Calculated properties

At the PBEsol + SOC level, Hf2Se (P63/mmc) shows a superconducting transition temperature for μ* = 0.10 of 0.00 K and a superconducting transition temperature for μ* = 0.16 of 0.00 K.